First-principles data

compound & case & functional & remark & E_vac − EF [eV] \\
\hline
Fe2PCl & sheet & DFT (PBE) & doubtful & 5.53 \\
ZrSnS2Te2 & isolated sheet, +0.75% in-plane biaxial strain & WC & doubtful & 5.05 \\
titanium diselenide (TiSe2) & isolated sheet & DFT (PBEsol) & - & 5.34 \\
MoTiSe2Te2 & isolated sheet & DFT (PBEsol) & doubtful & 4.82 \\
SnZr3S8 & isolated sheet & DFT (PBE) & - & 6.70 \\
ReMoTe4 & isolated sheet, +1.6% uniaxial strain along the shortest lattice vector & DFT (PBEsol) & - & 4.41 \\
TiHfSe2Te2 & isolated sheet, +1.5% uniaxial strain along the shortest lattice vector & DFT (PBEsol) & doubtful & 4.93 \\
SnSeTe & isolated sheet & DFT-LDA & doubtful & 5.67 \\
niobium diselenide (NbSe2) & isolated sheet & MS2 & - & 5.02 \\
W2NbS5Se & isolated sheet, +3% uniaxial strain along the shortest lattice vector, other dimensions fixed & rev-vdW-DF2 & doubtful & 5.87 \\
TiSTe & isolated sheet & DFT (PBEsol) & doubtful & 5.12 \\
ordered Sn0.5Ge0.5Te2 & isolated sheet & DFT-LDA & - & 5.33 \\
TiSnS2Se2 & sheet & vdW-DF-cx & doubtful & 5.91 \\
MoTaSe4 & isolated sheet & r2SCAN meta-GGA & - & 5.60 \\
NbSSe & sheet & r2SCAN meta-GGA & doubtful & 5.75 \\
VTiP2S6 & isolated sheet & DFT (PBE) & doubtful & 4.19 \\
PtTiSe2Te2 & isolated sheet, +4% uniaxial strain along the shortest lattice vector, other dimensions fixed & DFT (PBEsol) & doubtful & 4.41 \\
SMoO6 & sheet & DFT (PBE) & doubtful & 7.97 \\
zirconium diselenide (ZrSe2) & isolated sheet, same cell size and shape as VSe2 & r2SCAN meta-GGA & - & 5.34 \\
CuSnO2 & isolated sheet & DFT (PBE) & - & 5.15 \\
MnPTe3 & isolated sheet, +1.5% in-plane biaxial strain & DFT (PBEsol) & - & 4.41 \\
TiOCl & sheet, on the lattice of VOCl & r2SCAN meta-GGA & - & 4.51 \\
ScTe3 & isolated sheet & DFT (PBEsol) & - & 5.05 \\
SrHfTe6 & sheet & r2SCAN meta-GGA & doubtful & 5.18 \\